First-principles data

With DFT (r2SCAN), we obtain for Tl4WO5 in I-4 a crystallographic density Dx of 7.28 g/cc, an energy above the convex hull of competing phases of 87 meV per atom and an E_coh of 4.40 eV per atom.
With DFT (r2SCAN), we obtain for La2MnCrO6 in P21/c a calculated electronic band gap of 0.60 eV.
With DFT (r2SCAN), we obtain for K2ThIrO6 in Fm-3m an average volume per atom of 14.9 Å³ per atom.
Calculations on CsCu2I3 in Cmcm with r2SCAN+rVV10 yield a ΔHf of -0.73 eV per atom.
With r2SCAN+rVV10, we obtain for Be2H(NH2)Br2 in C2 a crystallographic density Dx of 2.86 g/cc, an energy above the convex hull of competing phases of 41 meV per atom and an E_coh of 3.57 eV per atom.
With DFT (r2SCAN), we obtain for half-Heusler LiCdAs an average volume per atom of 20.6 Å³ per atom.
Calculations on Th2GeP2 in P4/nmm with DFT (r2SCAN) yield a net magnetization of 0.00 μB/atom.
Calculations on NbRhB in P-62m with DFT (r2SCAN) yield a crystallographic density Dx of 9.29 g/cc, an energy above the convex hull of competing phases of 135 meV per atom, an E_coh of 6.60 eV per atom and an electronic density of states at the Fermi level N(EF) of 0.65 per eV per atom.
With r2SCAN+rVV10, we obtain for NaLaS2 in R-3m an average volume per atom of 25.6 Å³ per atom.
With DFT (r2SCAN), we obtain for Ga8O11 in P2_1/m a net magnetization of 0.00 μB/atom.
With r2SCAN+U, we obtain for LiMn2O2F3 in Cmcm a crystallographic density Dx of 3.65 g/cc and an energy above the convex hull of competing phases of 36 meV per atom.
Calculations on Zr4AsP3 in P-3m1 with DFT (r2SCAN) yield a crystallographic density Dx of 5.76 g/cc, an energy above the convex hull of competing phases of 58 meV per atom, an E_coh of 5.94 eV per atom and an electronic density of states at the Fermi level N(EF) of 0.35 per eV per atom.
With DFT-PBE, we obtain for HfB in C2/m a net magnetization of 0.00 μB/atom.
With DFT-PBE, we obtain for KGdGeSe4 in P2_1 a ΔHf of -1.14 eV per atom.
Calculations on Ca2LuRuO6 in P4_2/n with DFT (r2SCAN) yield an average volume per atom of 12.6 Å³ per atom.
Calculations on LuHfNbO6 in Pc with hybrid DFT (HSE06) yield an average volume per atom of 11.9 Å³ per atom.
With r2SCAN+U+rVV10, we obtain for Ca2Mn2AsCl5 in P-3m1 an average volume per atom of 26.3 Å³ per atom.
With r2SCAN+rVV10, we obtain for TaSiI3Cl5 in Pm a ΔHf of -1.14 eV per atom.
With hybrid DFT (HSE06), we obtain for KIn(CN2)2 in R-3m a calculated electronic band gap of 3.59 eV.
With B3LYP, we obtain for FeO in C2/c a calculated electronic band gap of 2.45 eV.
With DFT-PBE, we obtain for LiLuPt2 in Fm-3m a crystallographic density Dx of 13.65 g/cc, an energy above the convex hull of competing phases of 21 meV per atom, an E_coh of 5.14 eV per atom and an electronic density of states at the Fermi level N(EF) of 0.35 per eV per atom.
Calculations on Mn2RhHg in I4/mmm with DFT (r2SCAN) yield a ΔHf of -0.20 eV per atom.
With DFT (r2SCAN), we obtain for Na4GeO4 in P-1 an electronic dielectric permittivity εel (r2SCAN meta-GGA) of 2.56.
With DFT (r2SCAN), we obtain for Na3YBr6 in P2_1/c an average volume per atom of 29.6 Å³ per atom.
With DFT-PBE, we obtain for Cs2Au3S2I in R-3m a calculated electronic band gap of 2.30 eV.
Calculations on LaBi2 in Pnnm with r2SCAN+rVV10 yield an average volume per atom of 32.0 Å³ per atom.
Calculations on LaScHfO5 in C2/c with DFT-PBE yield a ΔHf of -3.41 eV per atom.
Calculations on NaMnSe2 in P3m1 with DFT (r2SCAN) yield a ΔHf of -0.83 eV per atom.
With r2SCAN+rVV10, we obtain for LiCd2FeTe4 in Pm a maximum local magnetic moment of 3.54 Bohr magnetons, a volume magnetization μ0M of 0.00 T and an energy of the lowest non-ferromagnetic order relative to the ferromagnetic state of -189 meV per magnetic atom.
With PBEsol+U+V (U and V by linear response), we obtain for MnSO4 in Cmcm a PBEsol+U+V max. site moment of 4.24 Bohr magnetons.
With r2SCAN+U, we obtain for MgB2O4 in Pc a net magnetization of 0.00 μB/atom.
Calculations on Ca5Bi3Cl in P6_3/mcm with DFT (r2SCAN) yield a ΔHf of -1.39 eV per atom.